We ran r²SCAN+SOC on tungsten molybdenum germanide (WMoGe₂) (P-6m2) and found that its density of states within about 0.2 eV of the Fermi level is 0.314 states/eV per atom and its mean Fermi velocity is 4.264 10⁵ m/s. When LaRhSiN (P4/nmm) is calculated with GGA-PBEsol, the volume is 16.1 Å³/atom. When the Zr-Zn compound ZrZn₃ (Pm-3m) is calculated with HSE06 hybrid DFT, the density of states within about 0.4 eV of the Fermi level is 0.521 states/eV per atom. We ran WC on the (10-10) facet of barium thallium antimonide (BaTlSb) (P6₃mc) (12.6-Å-thick slab) (remark: doubtful: it includes the strain energy of another functional's geometry) and found that its surface energy is 0.75 J/m2. We ran r2SCAN meta-GGA on the (010) surface of CoCu5Al4 (C2/m) (7.9 Å film) and found that its mean distance to the nearest neighbour is 2.440 Å, its distance between the film's outermost nuclei is 6.221 Å and its shortest distance between two atoms is 2.384 Å. We ran DFT-LDA on a vanadium atom occupying an Ag lattice site in orthorhombic AgCNS (Pnnm) (substitution level 1/8) (remark: doubtful: it includes the strain energy of another functional's geometry) and found that its substitution energy is 0.23 eV. When the (110) facet of Fe-Ni-Ga compound Fe₂NiGa (F-43m) (4.0-Å-thick slab) is calculated with GGA-PBEsol, the net moment is 1.37 μB/atom. We ran GGA-PBEsol on the point defect Mg_{V} in alpha-vanadium pentoxide (Pmmn) (substitution level 1/8) (remark: doubtful: the cell's symmetry or starting geometry may have kept it from a lower structure) and found that its net spin moment of the cell is 3 μB and its largest spin moment on one atom is 1.694 μB. We ran r2SCAN meta-GGA on yttrium iridium oxide (YIr₂O₆) (P-31m) (remark: not the ground state) and found that its largest spin moment on one atom is 0.747 μB, its density of states within about 0.2 eV of the Fermi level is 0.211 states/eV per atom and its spin polarisation near the Fermi level is -84.53 %. When the point defect Sn_{In} (next to 2 As and 2 P) in In₃Ga₂P₄As (I-4m2) (substitution level 1/9) is calculated with MACE-MPA-0 (machine-learned potential), the substitution energy is 0.63 eV. When the point defect Ag_{Pt} in barium platinum tin germanide (BaPtSnGe₂) (I4mm) (substitution level 1/5) is calculated with vdW-DF3-opt2, the density of states within about 0.4 eV of the Fermi level is 0.369 states/eV per atom. We ran GGA-PBEsol on vacancy-ordered double perovskite rubidium hexabromotitanate(IV) and found that its volume is 31.2 Å³/atom. When the point defect Sc_{Ca} in a sheet of CaS₂O₆ (substitution level 1/4) is calculated with MS1, the ionization energy is 2.97 eV. When the (11-20) surface of CdHgSSe (P3m1) (4.2 Å film) is calculated with GGA-PBEsol, the surface energy is 0.22 J/m2. When the (11-20) facet of strontium magnesium gold germanide (SrMgAu₂Ge₂) (P-3m1) (4.4-Å-thick slab) is calculated with DFT-LDA (remark: doubtful: it includes the strain energy of another functional's geometry), the surface energy is 0.96 J/m2. When MnIrCoGe (F-43m) is calculated with GGA-PBEsol, the density of states within about 0.4 eV of the Fermi level is 0.390 states/eV per atom, the spin polarisation near the Fermi level is 39.79 % and the largest spin moment on one atom is 3.296 μB.